Within r2SCAN+U, nickel orthovanadate (#212) is found to have a modulus of elasticity in shear of 69 GPa and a Young's modulus of 177 GPa.